r2SCAN run on HfSn3S7Se in No. 160, neutral sulfur-site vacancy (V_S) (site 2 of 3), calculated in a cell of 24 atoms finished: mean outward shift of the defect site's first shell of neighbours = 0.061 Å, largest shift of a host atom = 0.502 Å
r2SCAN run on Hg2Zn2SeTe3 in No. 6, neutral mercury-site vacancy (V_Hg) (site 4 of 4), calculated in a cell of 32 atoms finished: mean outward shift of the defect site's first shell of neighbours = -0.250 Å, largest shift of a host atom = 0.381 Å
r2SCAN run on Y8SiBi3Te4 in No. 166, neutral tellurium-site vacancy (V_Te) (site 2 of 2), calculated in a cell of 32 atoms finished: mean outward shift of the defect site's first shell of neighbours = -0.068 Å, largest shift of a host atom = 0.088 Å
r2SCAN run on Cd2HgTe3 in P3m1, neutral Hg vacancy (site 1 of 2), 36-atom cell finished: mean outward shift of the defect site's first shell of neighbours = -0.225 Å, largest shift of a host atom = 0.244 Å
r2SCAN run on huntite-type YbAl3B4O12, neutral boron-site vacancy (V_B) (site 1 of 2), calculated in a cell of 40 atoms finished: mean outward shift of the defect site's first shell of neighbours = -0.006 Å, largest shift of a host atom = 0.035 Å
r2SCAN run on Mg2PdGa8 in No. 123, neutral gallium-site vacancy (V_Ga) (site 1 of 3), calculated in a cell of 33 atoms finished: mean outward shift of the defect site's first shell of neighbours = -0.173 Å, largest shift of a host atom = 1.234 Å
r2SCAN run on YScN2 in No. 164, neutral yttrium-site vacancy (V_Y) (site 1 of 2), calculated in a cell of 48 atoms finished: mean outward shift of the defect site's first shell of neighbours = 0.150 Å, largest shift of a host atom = 0.150 Å
r2SCAN run on Au7GaSn2Sb2 in No. 139, neutral gallium-on-tin antisite defect (Ga_Sn), calculated in a cell of 24 atoms finished: mean outward shift of the defect site's first shell of neighbours = -0.104 Å, largest shift of a host atom = 0.211 Å
r2SCAN run on ZnIn5Te8 in No. 5, neutral indium-site vacancy (V_In) (site 2 of 4), calculated in a cell of 28 atoms finished: mean outward shift of the defect site's first shell of neighbours = -0.272 Å, largest shift of a host atom = 0.379 Å
r2SCAN run on ScIn2Al2N5 in Cm, neutral Al vacancy (site 2 of 2), 30-atom cell finished: mean outward shift of the defect site's first shell of neighbours = 0.197 Å, largest shift of a host atom = 0.272 Å
r2SCAN run on Zr3Nb2Ge3 in No. 193, neutral zirconium-on-niobium antisite defect (Zr_Nb), calculated in a cell of 32 atoms finished: mean outward shift of the defect site's first shell of neighbours = 0.028 Å, largest shift of a host atom = 0.034 Å
r2SCAN run on YScPd2 in No. 225, neutral yttrium-on-scandium antisite defect (Y_Sc), calculated in a cell of 32 atoms finished: mean outward shift of the defect site's first shell of neighbours = 0.071 Å, largest shift of a host atom = 0.071 Å